First-principles data

AgIn2PS2 (space group I-4m2, No. 119) was studied in DFT (PBEsol), where its incompressibility equals 64 GPa. PdPt3Al8 (space group Pm-3m) was studied in PET-OMAD-S (machine-learned potential), where its incompressibility equals 130 GPa. TaNbP2 (space group Pmm2) was studied in HSE12s, where its incompressibility equals 221 GPa. CdPbBi2 (space group I-42d, No. 122) was studied in DFT-LDA, where its incompressibility equals 39 GPa. Within DFT (PBEsol), BaAuAl2Ge (space group I4mm, No. 107) is found to have an incompressibility of 71 GPa. Li2TaNbO4 (space group P-3m1, No. 164) (superlattice, 2/2 stacking) was studied in PET-OMat-S+D3(BJ) (machine-learned potential), where its incompressibility equals 164 GPa. Within MACE-MPA-0 (machine-learned potential), BaBiSbO6 (space group P312) is found to have an incompressibility of 71 GPa. HfNi2Si3 (space group P-4m2, No. 115) was studied in SevenNet-l3i5 (machine-learned potential), where its incompressibility equals 157 GPa. Within HSE06 hybrid DFT, Ge3N2O3 (space group Cmcm, No. 63) is found to have an incompressibility of 180 GPa. Within PET-OMat-S (machine-learned potential), Mg3Sc4Zr (space group P4/mmm, No. 123) is found to have an incompressibility of 51 GPa. Within SevenNet-0 (machine-learned potential), NiAu2Zn3 (space group P4/mmm, No. 123) (remark: doubtful: it relaxed to a cell whose proportions differ from the given one's by over 8%) is found to have an incompressibility of 121 GPa. Within DFT (PBEsol), Sc3SiTe2 (space group Immm, No. 71) is found to have an incompressibility of 73 GPa. Y3AsTe2 (space group P-3m1, No. 164) was studied in HSE06 hybrid DFT, where its incompressibility equals 69 GPa. Within DFT (PBEsol), PbCd5Te2S4 (space group P1, No. 1) is found to have an incompressibility of 38 GPa. Within DFT (PBEsol), Ag2CdSiSe2Te2 (space group C2, No. 5) is found to have an incompressibility of 49 GPa. Within MACE-MPA-0+D3(BJ) (machine-learned potential), Be2Mg2SeTe3 (space group P-4m2, No. 115) is found to have an incompressibility of 53 GPa.